At the HSE06-D3//r2SCAN+rVV10 level, TiCl4 adsorption on fluorinated monoclinic HfO2(001), bridging F coverage 7.6 nm⁻² (molecularly adsorbed at 0.95 per nm²) (remark: not checked against measurements; one of several forms of this termination; the surface is metastable, as it has a lower form) shows an adsorption energy (negative if bound) of -2.26 eV.

According to rev-vdW-DF2, CF4 adsorbed on bare Ru(0001) (coverage 0.99 per nm², intact) (remark: the same calculation in r2SCAN+rVV10 missed its lab check) has an adsorption energy (negative if bound) of -0.15 eV.

At the r2SCAN+rVV10 level, atomic Cl adsorbed on bare bixbyite In2O3(111) (0.56/nm² coverage) (remark: not checked against measurements) shows an adsorption energy (negative if bound) of -2.12 eV and an adsorption energy E_ads, with ½ E(Cl2) as the adsorbate reference of -0.81 eV.

At the ωB97M-V//r2SCAN+rVV10 level, H2 adsorbed on the clean, buckled-dimer Ge(100)-p(2×2) surface (molecularly adsorbed at 0.78 per nm²) (remark: the same calculation in r2SCAN+rVV10 missed its lab check) shows an adsorption energy (negative if bound) of -0.11 eV.

According to RPA@PBEsol//r2SCAN+rVV10, EtOH adsorbed on β-Si3N4(0001) with 6.0 F and 6.0 NH per nm² (molecularly adsorbed at 0.67 per nm²) (remark: not checked against measurements) has an adsorption energy (negative if bound) of -0.44 eV.

According to rev-vdW-DF2//r2SCAN+rVV10, AlMe2Cl adsorbed on fluorinated monoclinic ZrO2(-111), with 18.0 F per nm² (molecularly adsorbed at 0.75 per nm²) (remark: not checked against measurements; counts from the monomer, though the vapour can be largely dimers; the surface is metastable, as it has a lower form; at best metastable, as a reacted form is lower in r2SCAN+rVV10; a bond of the surface opens) has an adsorption energy (negative if bound) of -1.19 eV.

At the optB88-vdW//rev-vdW-DF2 level, CO adsorbed on Si-terminated C49-TiSi2(021) (axes a < c < b) (remark: the same calculation in rev-vdW-DF2 missed its lab check) shows an adsorption energy E_ads (negative = bound) of -1.09 eV and a ΔEf (vs. CH4(g), H2O(g), H2(g)) of 1.54 eV.

According to r2SCAN+rVV10, Mo(NMe2)4 adsorbed on Si0.5Ge0.5(100)-(2×1), with one H on each dimer atom (molecularly adsorbed at 0.82 per nm²) (remark: not checked against measurements; the gap nearly closes, so it's sensitive to the cell and method; one random arrangement of the alloy) has an adsorption energy (negative if bound) of -0.73 eV.